Computed values

ZrCl4 adsorbed on Si(111), with one OH on each top Si atom, coverage 0.87 per nm², intact by r2SCAN+rVV10 (remark: an idealized termination; at best metastable, as a reacted form is lower in r2SCAN+rVV10) -> ΔE_vac on adsorption 1.34 eV